Calculated properties

compound, symmetry, case, theory, result
tetragonal La5AgAu4 intermetallic, P4/mmm, -, DFT-r2SCAN, reflectance trough wavelength 700 nm; minimum reflectance of the dip 55 %
orthorhombic magnesium nickel silicide MgNiSi2, Cmcm, -, DFT-r2SCAN, heat of formation -0.3 eV/atom
rhombohedral titanium iron germanide Ti3Fe8Ge, R3m, -, DFT-r2SCAN, V_zz at the Ge nucleus -0.66 ×10²¹ V/m²; EFG asymmetry parameter η at the Ge site 0.00; magnitude of e²qQ/h at the Ge site 3.11 MHz; highest Ge NQR frequency 0.518 MHz
cubic scandium zinc carbide Sc3ZnC, Pm-3m, -, DFT-r2SCAN, Sc local moment 0.09 μ_B; Zn local moment 0.15 μ_B; C local moment -0.03 μ_B
hexagonal MoRu2 intermetallic, P63/mmc, 99Ru Mössbauer spectroscopy, DFT-r2SCAN, ⟨δ⟩ relative to Ru metal 0.19 mm/s
orthorhombic scandium zirconium phosphide Sc2ZrP, Cmcm, -, DFT-r2SCAN, heat of formation -0.9 eV/atom
monoclinic KCm(NH2)4, C2/c, -, DFT-r2SCAN, cell volume per atom 11 Å^3/atom
triclinic C7H7IN2O3, P-1, -, r²SCAN+rVV10, hull distance 412 meV/atom; cohesive energy 4.65 eV/atom; crystallographic density D_x 2.26 g/cm3; energy of formation including the spin-orbit interaction -0.153 eV/atom